{"compound": "CoIrCaSi₂", "space_group": "F222", "system": "ordered I4̄m2 structure", "method": "r²SCAN", "cell volume per atom [Å3/atom]": 15.8}
{"compound": "Ga₂ZrHf", "space_group": "C2", "system": "ε_biax = -1.5% in the (100) plane", "method": "r²SCAN", "cell volume per atom [Å3/atom]": 18.3}
{"compound": "CaSr₂Br₆", "space_group": "C2/m", "system": "-1.5% [001] uniaxial strain", "method": "r2SCAN+D3(BJ)", "E(ε) − E(0) [meV atom⁻¹]": 0.890, "uniaxial stress σ (positive in tension) [GPa]": -0.514}
{"compound": "Ni₂FeMn", "space_group": "Pmmm", "method": "GGA-PBEsol", "remark": "not the ground state", "cell volume per atom [Å3/atom]": 10.7}